First-principles data

[GGA-PBEsol] Mg1 Pb4 S3 Se1 Te1 (space group Cm): electron effective mass = 0.21 electron masses
[TASK] Au1 Ba1 P3 Si2 (space group P2₁/m): electron effective mass = 0.45 electron masses
[mBEEF] Mg2 S1 Se1 Te1 Zn1 (space group C2): electron effective mass = 0.24 electron masses
[GGA-PBEsol] Mg5 Se3 Te3 Zn1 (space group R3): electron effective mass = 0.18 electron masses
[r²SCAN] CsAcS2 (space group P63/mmc): electron effective mass = 0.58 electron masses
[PBEsol+D3(BJ)] Cd1 Cs1 Li1 Se2 (space group I4̄m2): electron effective mass = 0.18 electron masses
[HSE] Sr3BiBr3 (space group Pm-3m): electron effective mass = 0.33 electron masses
[rVV10] VCdBr4 (space group C2/m): electron effective mass = 0.31 electron masses
[N12] ordered Cd₀.₈Zn₀.₂Se (space group I4̄m2): electron effective mass = 0.07 electron masses
[EV93] Cs3 O2 S2 V1 (space group Imm2): electron effective mass = 2.11 electron masses
[r2SCAN+SOC] Na2 P1 Rb1 S4 (space group I4̄2m): electron effective mass = 0.74 electron masses
[HSE] Ca1 Hf1 N2 (space group I4₁/amd): electron effective mass = 0.21 electron masses
[optB88-vdW] ordered IrBiTe₀.₂₅Se₀.₇₅ (space group R3): electron effective mass = 0.22 electron masses
[GGA-PBEsol] Ge2 Nb1 O8 Sc1 (space group I4̄) (remark: doubtful): electron effective mass = 1.93 electron masses
[HISS] Ag1 Au1 Cu1 Ta1 Te4 (space group P222): electron effective mass = 0.83 electron masses
[HLE16] Fr1 Lu1 S2 (space group P6₃/mmc): electron effective mass = 0.62 electron masses
[HSE] ordered Ge₀.₉Si₀.₁ (space group R3m) (remark: doubtful): electron effective mass = 0.07 electron masses
[r²SCAN] ordered Cs₀.₅Na₀.₅GeF₃ (space group Pm): electron effective mass = 1.00 electron masses
[GGA-PBEsol] ordered CaSe₀.₂₅Te₀.₇₅ (space group Cmmm) (remark: doubtful): electron effective mass = 0.34 electron masses
[vdW-DF3-opt1] stannite copper cadmium germanium sulfide (remark: doubtful: the gap is so narrow that the bands may be inverted): electron effective mass = 0.06 electron masses
[PBEsol+D3(BJ)] ordered AlP₀.₄As₀.₆ (space group I4̄m2) (remark: doubtful): electron effective mass = 0.32 electron masses
[mBJ] Cd2 Mg4 O1 S1 Te4 (space group C2): electron effective mass = 0.26 electron masses
[r²SCAN] Al1 As4 B1 Ga2 (space group I4̄2m): electron effective mass = 0.33 electron masses
[LDA] AgIrS2 (space group R-3m): electron effective mass = 0.29 electron masses
[GGA-PBEsol] Fe1 I4 Li1 (space group I4̄) (remark: not the ground state): electron effective mass = 2.31 electron masses
[HSE] Al5 As3 Bi2 (space group R3m): electron effective mass = 0.09 electron masses
[MVS] MgLaAuP2 (space group P3m1): electron effective mass = 0.48 electron masses
[GGA-PBEsol] Ga4BAs5 (space group I-4): electron effective mass = 0.06 electron masses
[r²SCAN] ordered CuIn₀.₅Al₀.₅S₂ (space group I4̄2m): electron effective mass = 0.20 electron masses
[r²SCAN] Al1 As4 In5 P2 (space group R3): electron effective mass = 0.06 electron masses
[GGA-PBEsol] Ba2 O6 Pd1 Zr1 (space group Fm3̄m) (remark: doubtful): electron effective mass = 0.38 electron masses
[r²SCAN] Na2LiTl2Br5 (space group C2/m): electron effective mass = 0.66 electron masses